Relaxed structures from a DFT study of N on Se's site at the Se core of the 30° Shockley partial in ZnSe (F-43m)

They can include metastable forms and reference structures, such as a clean host or a free molecule. Learned potentials proposed many of the starting structures, and made any amorphous part.

The defect in the dipole's cell (NSe287Zn288, charge +3), relaxed in r2SCAN:
576
Lattice="21.4935 -19.6491 0.9503 20.2659 19.6491 -1.1305 0 0 16.0278" pbc="T T T"
Zn 27.228 10.253 -0.515
Se 27.23 12.693 -0.473
Se 22.654 6.134 -0.351
Zn 17.997 6.932 -0.354
Zn 24.949 6.974 -0.41
Se 17.984 9.384 -0.38
Se 24.93 9.417 -0.424
Zn 13.333 10.187 -0.448
Zn 20.301 10.212 -0.374
Se 13.364 12.657 -0.439
Zn 15.694 13.464 -0.362
Zn 22.637 13.498 -0.378
Zn 22.719 3.689 -0.273
Se 20.323 12.666 -0.347
Se 22.695 15.953 -0.291
Zn 18.091 16.76 -0.259
Se 25.239 -0.422 -0.078
Zn 20.633 0.413 -0.087
Zn 27.489 0.463 -0.101
Zn 18.481 -2.879 0.086
Zn 25.429 -2.879 0.112
Se 16.182 -3.713 0.171
Se 30.209 -3.623 0.226
Zn 11.588 -3.082 0.24
Zn 30.189 -6.124 0.316
Zn 9.21 0.224 0.325
Se 13.928 -7 0.382
Zn 9.266 -6.157 0.502
Se 9.261 -3.711 0.507
Zn 32.564 -2.912 0.576
Se 37.249 -3.721 0.667
Zn 4.741 -2.875 0.769
Se 39.729 -0.428 0.818
Se 5.026 -0.415 0.922
Se 32.781 -0.416 0.867
Zn 37.441 0.415 0.866
Zn 2.675 0.414 0.978
Se 37.596 2.865 1.066
Zn 5.14 3.667 1.15
Se 9.802 2.643 1.208
Zn 33.084 3.791 1.209
Se 33.061 6.209 1.28
Zn 30.746 0.666 1.402
Zn 7.511 6.912 1.367
Se 30.753 3.033 1.455
Zn 12.103 3.543 1.468
Se 12.152 6.025 1.503
Zn 28.405 7.024 1.461
Se 28.399 9.454 1.475
Zn 26.084 13.495 1.55
Se 26.122 6.158 1.589
Zn 14.47 6.887 1.592
Se 14.489 9.354 1.563
Se 21.459 9.393 1.628
Zn 16.811 10.184 1.62
Zn 23.767 10.224 1.587
Se 16.845 12.646 1.642
Se 23.777 12.674 1.62
Se 16.92 2.842 1.704
Se 23.887 2.857 1.739
Zn 19.241 3.669 1.734
Zn 26.155 3.722 1.66
Se 19.17 6.116 1.657
Zn 21.48 6.944 1.65
Zn 19.166 13.475 1.661
Se 19.229 15.934 1.737
Zn 21.548 16.776 1.718
Se 14.824 -0.462 1.902
Se 21.779 -0.421 1.934
Se 28.706 -0.407 1.928
Zn 17.15 0.405 1.886
Zn 24.066 0.415 1.913
Se 24.293 -16.782 2.107
Zn 19.653 -15.948 2.137
Se 19.634 -3.688 2.1
Se 26.637 -3.67 2.138
Zn 21.941 -2.873 2.08
Se 19.703 -13.496 2.213
Se 26.67 -13.523 2.209
Zn 22.023 -12.673 2.185
Se 22.04 -10.216 2.208
Zn 24.36 -9.406 2.215
Se 17.388 -6.957 2.244
Se 24.353 -6.943 2.183
Zn 19.699 -6.144 2.182
Zn 26.674 -6.144 2.226
Zn 14.988 -2.932 2.154
Zn 28.964 -2.893 2.185
Zn 15.122 -12.657 2.306
Se 29.02 -10.26 2.299
Zn 17.417 -9.407 2.258
Se 31.359 -6.954 2.338
Se 12.679 -3.697 2.321
Se 15.103 -10.221 2.355
Zn 31.338 -9.438 2.385
Zn 12.73 -6.161 2.363
Zn 10.446 -9.389 2.481
Se 10.418 -6.945 2.515
Zn 33.695 -6.178 2.509
Se 33.747 -3.699 2.58
Zn 8.214 -3.023 2.605
Se 8.672 -0.579 2.642
Zn 36.102 -2.902 2.673
Se 5.871 -3.701 2.758
Zn 40.904 0.416 2.823
Se 36.258 -0.434 2.854
Zn 34.009 0.463 2.892
Se 1.449 -0.414 2.951
Zn 5.856 0.505 2.999
Zn 36.484 3.714 3.083
Se 6.317 2.858 3.19
Se 34.158 2.892 3.192
Zn 8.73 3.493 3.261
Zn 31.902 7.027 3.297
Se 8.683 6.002 3.356
Se 11.006 9.362 3.449
Zn 29.552 3.824 3.474
Se 29.583 6.236 3.453
Zn 10.984 6.886 3.486
Zn 27.219 10.222 3.495
Se 27.205 12.657 3.544
Se 13.367 2.85 3.588
Se 15.672 6.112 3.613
Zn 24.943 6.959 3.597
Se 17.981 9.38 3.627
Se 24.919 9.4 3.585
Zn 13.329 10.183 3.557
Zn 20.298 10.205 3.634
Se 13.361 12.654 3.567
Zn 15.692 13.464 3.645
Zn 22.625 13.486 3.633
Se 10.86 -0.531 3.705
Se 27.327 2.89 3.669
Zn 15.73 3.674 3.682
Zn 22.712 3.68 3.734
Se 22.647 6.124 3.656
Zn 17.999 6.928 3.654
Se 20.314 12.659 3.661
Se 22.677 15.941 3.709
Zn 18.089 16.761 3.748
Se 20.415 2.848 3.751
Se 18.282 -0.421 3.919
Se 25.238 -0.422 3.936
Zn 20.589 0.405 3.911
Zn 27.488 0.465 3.909
Zn 13.999 0.575 3.89
Se 20.794 -16.781 4.129
Zn 23.119 -15.951 4.104
Se 23.116 -3.682 4.099
Zn 18.456 -2.871 4.086
Zn 25.43 -2.879 4.122
Se 23.178 -13.496 4.181
Zn 18.564 -12.669 4.226
Zn 25.5 -12.679 4.195
Se 25.531 -10.217 4.219
Zn 20.882 -9.405 4.214
Se 20.86 -6.948 4.19
Se 27.867 -6.937 4.24
Zn 16.212 -6.152 4.241
Zn 23.177 -6.142 4.181
Se 16.151 -3.694 4.16
Se 30.212 -3.623 4.232
Se 16.245 -13.49 4.3
Se 18.565 -10.218 4.259
Zn 27.856 -9.412 4.28
Zn 30.192 -6.124 4.321
Zn 11.39 -2.927 4.293
Zn 13.93 -9.397 4.356
Se 13.899 -6.949 4.357
Se 11.612 -10.189 4.472
Zn 9.25 -6.229 4.565
Zn 32.566 -2.912 4.581
Se 9.175 -3.796 4.679
Se 37.247 -3.72 4.673
Zn 4.724 -2.901 4.782
Se 39.733 -0.426 4.819
Se 32.783 -0.416 4.873
Zn 37.443 0.411 4.87
Se 4.857 -0.435 4.961
Zn 2.555 0.427 4.982
Se 37.598 2.86 5.069
Zn 5.103 3.71 5.182
Zn 33.085 3.802 5.215
Se 33.059 6.223 5.285
Zn 7.512 6.92 5.322
Zn 30.751 0.672 5.409
Se 9.884 2.798 5.401
Se 30.755 3.039 5.461
Se 12.178 6.102 5.521
Zn 28.402 7.019 5.473
Se 28.397 9.447 5.488
Zn 12.188 3.648 5.605
Se 26.119 6.154 5.598
Zn 14.5 6.924 5.611
Se 14.499 9.382 5.572
Se 21.456 9.389 5.637
Zn 16.822 10.197 5.628
Zn 23.763 10.217 5.597
Se 16.847 12.656 5.65
Se 23.765 12.665 5.631
Zn 26.07 13.482 5.566
Se 16.917 2.849 5.709
Se 23.88 2.854 5.747
Zn 19.237 3.669 5.739
Zn 26.15 3.717 5.668
Se 19.169 6.117 5.666
Zn 21.48 6.941 5.659
Zn 19.167 13.48 5.67
Se 19.228 15.938 5.745
Zn 21.547 16.778 5.731
Se 14.781 -0.423 5.941
Se 21.749 -0.421 5.934
Se 28.712 -0.404 5.934
Zn 10.131 0.376 5.855
Zn 17.115 0.406 5.905
Zn 24.043 0.411 5.916
Se 24.268 -16.772 6.107
Zn 19.653 -15.95 6.14
Se 19.609 -3.68 6.103
Se 26.643 -3.671 6.144
Zn 14.948 -2.898 6.131
Zn 21.922 -2.872 6.085
Se 19.709 -13.499 6.216
Se 26.661 -13.49 6.201
Zn 22.028 -12.675 6.189
Se 22.047 -10.219 6.212
Zn 24.366 -9.407 6.219
Se 17.37 -6.94 6.249
Se 24.359 -6.945 6.188
Zn 19.686 -6.136 6.186
Zn 26.679 -6.144 6.231
Zn 28.968 -2.891 6.192
Zn 15.115 -12.631 6.311
Se 29.022 -10.254 6.285
Zn 17.408 -9.392 6.264
Se 31.361 -6.953 6.343
Se 12.645 -3.674 6.273
Se 15.088 -10.188 6.355
Zn 31.342 -9.437 6.387
Zn 12.721 -6.132 6.355
Zn 10.448 -9.409 6.501
Zn 33.698 -6.177 6.517
Se 10.431 -6.972 6.553
Se 33.748 -3.698 6.587
Zn 8.089 -2.874 6.726
Zn 36.103 -2.9 6.681
Se 5.81 -3.72 6.788
Zn 40.886 0.416 6.842
Se 36.261 -0.433 6.862
Zn 34.012 0.462 6.896
Se 1.424 -0.412 6.987
Se 8.146 -0.439 6.983
Zn 5.933 0.503 6.974
Zn 36.486 3.713 7.083
Se 6.259 2.919 7.192
Se 34.159 2.892 7.193
Zn 8.628 3.694 7.315
Zn 31.905 7.031 7.311
Se 8.659 6.143 7.363
Zn 29.554 3.827 7.482
Se 29.586 6.239 7.463
Zn 10.996 6.921 7.51
Se 11.011 9.392 7.463
Zn 27.228 10.245 7.505
Se 13.439 2.864 7.622
Se 15.686 6.127 7.626
Zn 24.945 6.967 7.606
Se 17.987 9.39 7.636
Se 24.929 9.409 7.592
Zn 13.336 10.196 7.571
Zn 20.302 10.211 7.643
Se 13.365 12.665 7.578
Se 27.228 12.684 7.553
Zn 22.626 13.495 7.646
Se 27.329 2.892 7.675
Zn 15.758 3.685 7.705
Zn 22.707 3.68 7.742
Se 22.649 6.126 7.665
Zn 18.006 6.939 7.665
Se 20.316 12.664 7.67
Zn 15.696 13.469 7.656
Se 22.673 15.949 7.726
Se 20.407 2.849 7.76
Zn 18.091 16.764 7.759
Se 11.434 -0.429 7.889
Se 18.247 -0.415 7.937
Se 25.239 -0.423 7.931
Zn 20.562 0.404 7.918
Zn 27.489 0.466 7.91
Zn 13.668 0.456 7.977
Se 20.785 -16.779 8.136
Zn 23.107 -15.943 8.116
Se 23.116 -3.684 8.095
Zn 18.421 -2.867 8.09
Zn 25.429 -2.88 8.124
Se 23.179 -13.489 8.189
Zn 18.569 -12.671 8.227
Zn 25.503 -12.673 8.211
Se 25.533 -10.212 8.228
Zn 20.887 -9.407 8.216
Se 20.863 -6.95 8.185
Se 27.87 -6.938 8.245
Zn 16.194 -6.124 8.247
Zn 23.178 -6.144 8.183
Se 16.104 -3.665 8.16
Se 30.213 -3.622 8.239
Se 16.249 -13.491 8.291
Se 18.57 -10.22 8.252
Zn 27.861 -9.416 8.28
Zn 30.194 -6.123 8.327
Zn 11.502 -2.849 8.302
Zn 13.923 -9.36 8.365
Se 13.876 -6.905 8.372
Se 11.616 -10.184 8.495
Zn 9.269 -6.165 8.576
Zn 32.568 -2.91 8.589
Se 9.259 -3.725 8.666
Se 37.249 -3.716 8.682
Zn 4.711 -2.856 8.814
Se 39.728 -0.424 8.841
Se 32.786 -0.415 8.879
Zn 37.44 0.414 8.882
Se 4.85 -0.4 8.967
Zn 2.561 0.435 9.018
Zn 9.41 0.419 9.013
Se 37.595 2.865 9.076
Zn 5.082 3.716 9.2
Zn 33.087 3.791 9.22
Se 9.777 2.84 9.332
Se 33.065 6.21 9.288
Zn 30.75 0.667 9.414
Zn 7.49 6.959 9.363
Se 30.756 3.034 9.467
Se 12.158 6.066 9.534
Zn 28.406 7.031 9.48
Se 28.402 9.462 9.498
Zn 12.138 3.592 9.554
Se 26.124 6.162 9.605
Zn 14.481 6.903 9.617
Se 14.494 9.368 9.582
Se 21.462 9.395 9.644
Zn 16.817 10.191 9.637
Zn 23.769 10.229 9.602
Se 23.78 12.677 9.636
Zn 26.082 13.516 9.569
Se 16.921 2.846 9.731
Zn 26.155 3.725 9.673
Se 19.171 6.117 9.676
Zn 21.481 6.946 9.667
Se 16.847 12.652 9.659
Zn 19.168 13.48 9.68
Zn 21.547 16.782 9.746
Se 23.887 2.858 9.751
Zn 19.238 3.669 9.757
Se 19.228 15.937 9.756
Se 21.77 -0.423 9.918
Se 28.708 -0.406 9.938
Zn 17.079 0.404 9.94
Zn 24.058 0.414 9.913
Se 14.754 -0.414 10.027
Se 24.248 -16.761 10.119
Se 19.618 -3.687 10.086
Se 26.64 -3.671 10.148
Zn 21.927 -2.874 10.081
Zn 19.651 -15.947 10.151
Se 19.708 -13.495 10.223
Se 26.652 -13.481 10.224
Zn 22.028 -12.673 10.2
Se 22.045 -10.216 10.22
Zn 24.367 -9.407 10.231
Se 17.381 -6.951 10.229
Se 24.357 -6.944 10.195
Zn 19.693 -6.141 10.182
Zn 26.678 -6.145 10.235
Zn 14.954 -2.866 10.178
Zn 28.966 -2.892 10.197
Zn 15.123 -12.649 10.305
Se 15.102 -10.21 10.332
Se 29.015 -10.224 10.305
Zn 17.418 -9.402 10.259
Zn 31.34 -9.423 10.402
Se 31.361 -6.942 10.354
Zn 12.709 -6.083 10.389
Se 12.632 -3.606 10.372
Zn 10.448 -9.375 10.514
Zn 33.699 -6.171 10.527
Se 10.423 -6.932 10.577
Se 33.749 -3.694 10.596
Zn 8.174 -2.889 10.725
Zn 36.105 -2.898 10.691
Se 5.857 -3.689 10.786
Se 36.262 -0.432 10.875
Zn 40.894 0.418 10.861
Zn 34.012 0.462 10.906
Se 1.43 -0.41 11.017
Se 8.343 -0.44 11.002
Zn 6.035 0.414 10.973
Zn 36.487 3.715 11.094
Se 6.248 2.868 11.188
Se 34.16 2.891 11.203
Zn 8.589 3.656 11.328
Zn 31.905 7.012 11.309
Se 8.649 6.119 11.372
Zn 29.552 3.821 11.486
Se 29.584 6.232 11.467
Zn 10.979 6.91 11.514
Se 11.007 9.383 11.469
Zn 27.229 10.261 11.512
Se 13.359 2.771 11.623
Se 15.662 6.087 11.631
Zn 24.951 6.977 11.612
Se 17.982 9.375 11.642
Se 24.932 9.42 11.599
Zn 13.332 10.191 11.576
Zn 20.298 10.208 11.649
Se 13.364 12.66 11.585
Se 27.226 12.7 11.561
Se 27.328 2.889 11.681
Zn 15.699 3.634 11.705
Zn 22.722 3.69 11.748
Se 22.656 6.135 11.671
Zn 17.986 6.92 11.67
Se 20.323 12.663 11.676
Zn 15.695 13.467 11.662
Zn 22.636 13.499 11.651
Se 22.696 15.951 11.727
Se 20.429 2.853 11.766
Zn 18.092 16.764 11.769
Se 18.329 -0.427 11.907
Se 25.237 -0.423 11.937
Zn 20.62 0.41 11.909
Zn 27.487 0.463 11.916
Se 20.783 -16.776 12.148
Zn 23.107 -15.942 12.134
Se 16.167 -3.711 12.141
Se 23.113 -3.682 12.1
Zn 18.465 -2.877 12.088
Zn 25.427 -2.881 12.13
Zn 13.71 0.4 12.118
Se 23.175 -13.488 12.203
Zn 18.568 -12.67 12.236
Zn 25.5 -12.676 12.236
Se 25.53 -10.213 12.243
Zn 20.885 -9.406 12.225
Se 20.859 -6.949 12.192
Zn 16.223 -6.164 12.241
Zn 23.176 -6.143 12.19
Se 30.211 -3.619 12.246
Se 16.247 -13.489 12.301
Se 18.566 -10.218 12.26
Zn 13.942 -9.426 12.345
Zn 27.852 -9.401 12.299
Se 13.919 -6.985 12.326
Se 27.865 -6.928 12.257
Zn 30.191 -6.118 12.337
Se 11.621 -10.207 12.485
Zn 11.523 -3.033 12.499
Zn 9.254 -6.117 12.604
Zn 32.566 -2.91 12.597
Se 37.25 -3.718 12.691
Se 9.218 -3.678 12.758
Zn 4.738 -2.843 12.818
Se 32.783 -0.415 12.887
Se 39.735 -0.425 12.857
Zn 37.446 0.414 12.894
Se 4.927 -0.401 12.991
Zn 2.632 0.429 13.02
Se 37.597 2.865 13.087
Se 11.466 -0.585 13.17
Zn 5.115 3.668 13.22
Zn 33.085 3.791 13.228
Zn 9.063 0.313 13.272
Se 9.732 2.762 13.329
Se 33.062 6.21 13.297
Zn 30.747 0.667 13.422
Zn 7.487 6.95 13.367
Se 30.754 3.033 13.474
Se 12.144 6.042 13.531
Zn 28.402 7.017 13.484
Se 28.394 9.446 13.499
Zn 12.087 3.562 13.551
Se 26.12 6.157 13.611
Zn 14.468 6.888 13.616
Se 14.49 9.356 13.585
Se 21.471 9.407 13.65
Zn 16.813 10.185 13.64
Zn 23.778 10.25 13.608
Se 23.804 12.702 13.642
Zn 26.109 13.574 13.574
Se 16.943 2.849 13.72
Zn 26.155 3.72 13.681
Se 19.178 6.128 13.679
Zn 21.488 6.958 13.671
Se 16.848 12.648 13.664
Zn 19.169 13.478 13.683
Zn 21.562 16.776 13.741
Se 23.888 2.856 13.761
Zn 19.254 3.684 13.752
Se 19.238 15.937 13.76
Se 21.774 -0.42 13.938
Se 28.706 -0.406 13.946
Zn 17.259 0.425 13.916
Zn 24.062 0.413 13.926
Se 15.007 -0.486 13.981
Se 24.266 -16.767 14.127
Se 19.626 -3.687 14.106
Zn 21.934 -2.872 14.093
Zn 19.654 -15.948 14.163
Se 19.705 -13.496 14.234
Se 26.659 -13.514 14.235
Zn 22.027 -12.675 14.213
Se 22.042 -10.217 14.23
Zn 24.363 -9.407 14.242
Se 17.381 -6.955 14.25
Se 24.354 -6.943 14.204
Zn 19.694 -6.143 14.194
Zn 26.675 -6.144 14.25
Se 26.637 -3.67 14.158
Zn 15.055 -2.946 14.17
Zn 28.964 -2.892 14.205
Zn 15.121 -12.649 14.318
Se 29.013 -10.231 14.313
Zn 17.413 -9.406 14.271
Se 12.818 -3.896 14.347
Se 15.096 -10.21 14.354
Zn 31.338 -9.43 14.408
Se 31.359 -6.947 14.361
Zn 12.782 -6.321 14.381
Zn 10.445 -9.43 14.505
Se 10.444 -6.998 14.543
Zn 33.696 -6.175 14.533
Se 33.747 -3.696 14.603
Zn 36.102 -2.9 14.696
Zn 8.119 -2.378 14.74
Se 5.919 -3.624 14.792
N 8.184 -0.418 14.842
Se 36.257 -0.433 14.879
Zn 6.375 0.301 14.933
Zn 40.922 0.415 14.867
Zn 34.008 0.462 14.913
Se 1.469 -0.415 15.013
Zn 36.484 3.713 15.102
Se 6.299 2.812 15.198
Se 34.158 2.89 15.211
Zn 8.609 3.68 15.312
Zn 31.904 7.012 15.321
Se 8.659 6.126 15.379
Zn 29.553 3.819 15.494
Se 29.583 6.23 15.474
Zn 10.99 6.904 15.515
Se 11.009 9.377 15.474
Se 11.594 -0.627 15.582
Se 13.422 2.815 15.58
Se 15.675 6.108 15.631
Se 27.328 2.889 15.689
Zn 15.746 3.665 15.696
Se 20.423 2.854 15.773
Zn 13.819 0.435 15.876
Se 18.341 -0.427 15.955
Zn 23.123 -15.953 16.139
Se 23.115 -3.681 16.112
Se 20.796 -16.779 16.157
Se 23.18 -13.497 16.212
Zn 18.563 -12.671 16.245
Zn 25.508 -12.687 16.235
Se 25.53 -10.223 16.25
Zn 20.881 -9.405 16.233
Se 20.859 -6.948 16.204
Zn 23.175 -6.141 16.199
Se 16.244 -13.491 16.312
Se 18.564 -10.22 16.272
Zn 27.856 -9.419 16.314
Se 27.865 -6.941 16.267
Zn 16.228 -6.169 16.266
Zn 13.945 -9.439 16.388
Se 11.618 -10.207 16.499
